Simulation summary

Formula & Space group & Method & Volume [Å³ per atom] \\
\hline
GdRhSi & Pnma & DFT-r2SCAN & 18.2 \\
Y3ThP4 & Cmmm & DFT-r2SCAN & 23.5 \\
CaFeP2O7 & P2_1/c & r2SCAN+U & 11.9 \\
CeEuF6 & Amm2 & DFT-r2SCAN & 13.3 \\